Computed values

Cu substituting for Al at the coincidence interface of NiAl(110) with Si-terminated 3C-SiC(111), one solute atom per 1.16 nm², matched at 10:14 surface cells, rotated by 10.9°, SiC strained by 1.4% and -0.6% by r²SCAN (remark: not checked against measurements; an idealized interface, with no sites tried inside the SiC; includes a transfer of charge that parted faces wouldn't have) -> surface segregation energy from a substitutional site in bulk NiAl to the SiC fracture surface (negative if favorable) 1.83 eV